{"compound": "α-aluminum(III) oxide", "space_group": "R-3c", "system": "Cl_O–N_O, charge 0, atom: Cl with 4 Al at 2.10 to 2.28 Å, 1 N at 2.67 Å and 5 O at 2.69 to 2.73 Å, part of the defect", "method": "PBEsol ΔSCF on r²SCAN geometries", "remark": "such values missed their lab check, which had only other elements", "ΔE_B(Cl 2p) relative to Cl_O (q = +1) [eV]": -0.68}
{"compound": "monoclinic ZrO2", "space_group": "P21/c", "system": "Cl on O's site next to Ge on Zr's site, charge +1, on the O site with 3 Zr at 2.05 to 2.16 Å, atom: Cl with 1 Ge at 2.32 Å, 2 Zr at 2.50 to 2.53 Å and 8 O at 2.70 to 2.99 Å, part of the defect", "method": "PBEsol ΔSCF on r²SCAN geometries", "remark": "such values missed their lab check, which had only other elements", "ΔE_B(Cl 2p) relative to Cl_O (q = +1) [eV]": -0.10}
{"compound": "2H-tungsten(IV) selenide", "system": "Cl_Se–N_Se, 2H polytype, at the measured lattice, charge 0, atom: Cl with 3 W at 2.54 to 2.55 Å, 1 N at 2.76 Å and 6 Se at 3.27 to 3.28 Å, part of the defect", "method": "HSE06 ΔSCF on r²SCAN geometries", "remark": "such values missed their lab check, which had only other elements", "ΔE_B(Cl 2p) relative to Cl_Se (q = +1) [eV]": -1.11}
{"compound": "cuprite (red copper oxide)", "system": "Cl_O–V_O, charge -1, atom: Cl with 5 Cu at 2.15 to 2.72 Å, part of the defect", "method": "PBEsol ΔSCF on r²SCAN geometries", "remark": "such values missed their lab check, which had only other elements", "ΔE_B(Cl 2p) relative to Cl_O (q = +1) [eV]": -3.74}
{"compound": "elemental silicon (Si)", "system": "Se_Si–Cl_i, charge +1, atom: Cl with 1 Si at 2.06 Å, part of the defect", "method": "PBEsol ΔSCF on r²SCAN geometries", "remark": "such values missed their lab check, which had only other elements; one k-point can split like atoms by about 0.3 eV", "Cl 2p BE shift referenced to the Cl_i defect with charge +1 [eV]": -1.17}
{"compound": "4H-carborundum", "system": "Cl_C–N_C, 4H polytype, charge +2, on the C site with 4 Si at 1.88 to 1.90 Å, atom: Cl with 4 Si at 2.21 to 2.67 Å and 1 N at 2.74 Å, part of the defect", "method": "PBEsol ΔSCF on r²SCAN geometries", "remark": "such values missed their lab check, which had only other elements", "ΔE_B(Cl 2p) relative to Cl_C (q = +3) [eV]": -0.71}